compound	space group	system	functional	remark	result
Nb4Mn4Ni4Tl3Ga	P-43m	-	WC	not the ground state	total magnetic moment per atom 0.49 μ_B/atom
VCrIr6	P4/mmm	-	r²SCAN	-	reflectance R at λ = 589 nm 65.08 %; index of refraction at 589 nm 4.699; k at 589 nm 4.621; index of refraction at 193 nm 0.998; k at 193 nm 2.285
ScBN2	R3m	-	HSE	-	volume 10.0 Å3/atom
MgNbNi2	Fm-3m	-	TPSS	-	calculated band gap E_g 0.00 eV
Zr3Ta5N6	C2/m	cell parameters taken from Ta5Nb3N6	GGA-PBEsol	-	Θ_D (elastic) 509.6 K
Hf2ZrNbS8	P3m1	at 6 GPa	r2SCAN+D3(BJ)	-	calculated band gap E_g 0.00 eV
YbFeIn2	Cmcm	-	HSE	doubtful: it includes the strain energy of another functional's geometry	formation energy per atom -0.12 eV atom⁻¹
RuRhCo6	Pmm2	-	MACE-MPA-0 (machine-learned potential)	-	volume 11.9 Å3/atom